DFT results

compound & symmetry & method & V/N [Å^3/atom] \\
\hline
trigonal AuBiCo$_6$In$_4$ & P3m1, trigonal & DFT-r2SCAN & 17 \\
tetragonal Mo$_{10}$CuRhAl$_4$ & I-42m, tetragonal & DFT-PBEsol & 15 \\